Calculated properties

Sb₂TeSe₂ [R3m, rhombohedral]
functional: r²SCAN+rVV10
density: 6.05 g/cm³
energy above competing phases: 9 meV/atom
cohesive energy: 2.93 eV/atom

LaYMgO₄ [P2₁/m, monoclinic]
functional: r2SCAN meta-GGA
density: 5.37 g/cm³
energy above competing phases: 46 meV/atom
cohesive energy: 6.52 eV/atom